Calculated properties

[DFT-r2SCAN] Mn3SiN [Cmcm]: Drude plasma frequency = 2.11 eV, Fermi-surface rms average of v_F = 2.01 ×10⁵ m/s, bulk resistivity × electron mean free path = 24.5 ×10⁻¹⁶ Ω m², minimum plasma energy ħω_p = 1.88 eV, highest plasma frequency ω_p in any direction = 2.31 eV, resistivity scaling figure of merit ρλ for the best axis = 22.6 ×10⁻¹⁶ Ω m²
[DFT-r2SCAN] ZnAu2Ag2 [C2/c]: reflectance (λ = 450 nm) = 73 %, reflectance (λ = 550 nm) = 86 %, reflectance (λ = 633 nm) = 89 %, reflectance (λ = 650 nm) = 89 %
[DFT-r2SCAN] Ir2Am2SrBa3O12 [P-4]: Ir 5d electron count per atom (filled states) = 6.5, barycentre of the filled part of the Ir 5d band referenced to the Fermi energy = -4.02 eV, O 2p electron count per atom (filled states) = 4.9, barycentre of the filled part of the O 2p band referenced to the Fermi energy = -3.96 eV
[r2SCAN+U] Fe3O10P2 [P2_1/c]: bulk elastic modulus = 111 GPa
[r2SCAN+rVV10] YCa6Se8 [Fm-3m]: mean atoms-in-molecules (AIM) basin volume for Ca = 13.8 Å³, mean atoms-in-molecules (AIM) basin volume for Y = 15.0 Å³, mean atoms-in-molecules (AIM) basin volume for Se = 38.6 Å³
[DFT-r2SCAN] RuKIO6 [P312]: K 3p electron count per atom (filled states) = 6.0, barycentre of the filled part of the K 3p band referenced to the valence band edge E_v = -12.28 eV, Ru 4d electron count per atom (filled states) = 5.8, barycentre of the filled part of the Ru 4d band referenced to the valence band edge E_v = -3.81 eV, I 5p electron count per atom (filled states) = 1.5, barycentre of the filled part of the I 5p band referenced to the valence band edge E_v = -7.77 eV
[DFT-r2SCAN] InAg2TeSe4 [I-4m2]: CIELAB lightness = 76, colour parameter a* = -1, colour coordinate b* = 2, C*_ab = 3
[DFT-r2SCAN] SnAgDy [P6_3mc] (remark: metallic, and in good metals electrons carry most of the heat): B/G = 1.72, longitudinal sound velocity = 3.93 km/s, shear wave velocity = 2.25 km/s, average acoustic velocity = 2.50 km/s, θ_D = 259 K, amorphous limit of the lattice thermal conductivity = 0.57 W/mK